{"formula": "MoW3Se6Te2", "sg": "P3m1, trigonal", "case": "neutral antisite Te on the Se sublattice (site 3 of 6), 36-atom host supercell", "xc": "PBE0@PBE", "calculated largest gap near EF [eV]": 1.499, "calculated energy gap between occupied and unoccupied states [eV]": 1.499}
{"formula": "SnZrS4", "sg": "P2/m, monoclinic", "case": "2D sheet, 3-layer stack", "xc": "rVV10", "electron affinity [eV]": 6.59}
{"formula": "(11-20) BiAuSr surface", "sg": "P6_3/mmc, hexagonal", "case": "4.9 Å thin film", "xc": "SevenNet-0 (machine-learned potential)", "E_surf [J/m²]": 0.37}
{"formula": "In7PAs6", "sg": "R3, rhombohedral", "case": "neutral Cu interstitial defect, 28-atom host supercell", "xc": "r2SCAN+D3(BJ)", "calculated energy gap between occupied and unoccupied states [eV]": 0.000}
{"formula": "(100) Zn2CdS3 surface", "sg": "I-4m2, tetragonal", "case": "3.9 Å thin film", "xc": "GGA-PBE", "electron affinity [eV]": 3.61}
{"formula": "MoZr3Hf2N6", "sg": "Pm, monoclinic", "case": "neutral O interstitial defect, 24-atom host supercell", "xc": "GGA-PBE", "electronic DOS in a window of about ±0.4 eV centered on the Fermi energy [states/eV per atom]": 0.293}
{"formula": "Mg2SSe", "sg": "P3m1, trigonal", "xc": "r²SCAN", "calculated largest gap near EF [eV]": 3.413, "calculated energy gap between occupied and unoccupied states [eV]": 3.413}
{"formula": "(100) NiFeB2 surface", "sg": "Pmn2_1, orthorhombic", "case": "7.7 Å thin film", "xc": "GGA-PBE", "remark": "doubtful", "avg. NN distance rNN [Å]": 1.937, "slab thickness between the outermost nuclei [Å]": 6.184, "minimum distance between any two atoms [Å]": 1.789}